Calculations on monoclinic ordered Hf0.5Zr0.25Ti0.25Si [Pm, monoclinic] (+4.5% biaxial strain in (001), no Poisson relaxation) with PBEsol yield an electronic DOS in a window of about ±0.2 eV centered on the Fermi energy of 0.299 states/eV per atom, an E(ε) − E(0) of 68.58 meV per atom and an average of the two in-plane principal stresses (tension taken as positive) of 13.56 GPa.
With LDA, we obtain for monoclinic NiPt3Ge2Si2 [Pm, monoclinic] (-4.5% biaxial strain in (001), no Poisson relaxation) an electronic DOS in a window of about ±0.2 eV centered on the Fermi energy of 0.276 states/eV per atom.
With PBE, we obtain for rhombohedral MnAl4 [R-3m, rhombohedral] (at a pressure of 4.5 GPa) an electronic DOS in a window of about ±0.2 eV centered on the Fermi energy of 0.576 states/eV per atom, an electron spin polarization in an energy window around EF of -8.92 % and a max. atomic spin moment ms of 1.823 μ_B.
Calculations on vacancy-ordered double perovskite Rb2WCl6 [Fm-3m] (-3% biaxial strain in the (111) plane, other dimensions held) with r2SCAN yield an electronic DOS in a window of about ±0.2 eV centered on the Fermi energy of 1.082 states/eV per atom.
Calculations on orthorhombic NiPdCoMn [Pmmm, orthorhombic] (-3% biaxial strain in (100), no Poisson relaxation) with LDA yield an electronic DOS in a window of about ±0.2 eV centered on the Fermi energy of 1.508 states/eV per atom, a ⟨vF⟩ of 2.129 10⁵ m/s, an electron spin polarization in an energy window around EF of 8.94 % and a max. atomic spin moment ms of 2.807 μ_B.
Calculations on hexagonal MoB2 [P63/mmc, hexagonal] (biaxial ε∥ = +1.5%, (11-20) plane) with PBEsol yield an electronic DOS in a window of about ±0.2 eV centered on the Fermi energy of 0.207 states/eV per atom, an E(ε) − E(0) of 8.747 meV per atom and an average of the two in-plane principal stresses (tension taken as positive) of 10.25 GPa.
With PBE+SOC, we obtain for tetragonal CuZrSiAs [P4/nmm, tetragonal] an electronic DOS in a window of about ±0.2 eV centered on the Fermi energy of 0.186 states/eV per atom.
Calculations on tetragonal CuAl [P4/nmm, tetragonal] with optB88-vdW yield an electronic DOS in a window of about ±0.2 eV centered on the Fermi energy of 0.362 states/eV per atom and a ⟨vF⟩ of 9.331 10⁵ m/s.
With PBEsol, we obtain for orthorhombic GaPt2Sb [Pmn21, orthorhombic] (biaxial ε∥ = +2.4%, (001) plane) an electronic DOS in a window of about ±0.2 eV centered on the Fermi energy of 0.274 states/eV per atom, an E(ε) − E(0) of 11.09 meV per atom and an average of the two in-plane principal stresses (tension taken as positive) of 4.051 GPa.
With r²SCAN+rVV10, we obtain for orthorhombic ordered Sn0.5Ge0.5 [Imm2, orthorhombic] an electronic DOS in a window of about ±0.2 eV centered on the Fermi energy of 0.067 states/eV per atom.
Calculations on orthorhombic NiBaSTe [Pmm2, orthorhombic] (at a pressure of 4 GPa) with SCAN (remark: doubtful: the average over energy may be far from the value at the Fermi level itself, and can even change the other way) yield an electronic DOS in a window of about ±0.2 eV centered on the Fermi energy of 0.511 states/eV per atom.
With AM05, we obtain for hexagonal Be [P63/mmc, hexagonal] an electronic DOS in a window of about ±0.2 eV centered on the Fermi energy of 0.059 states/eV per atom.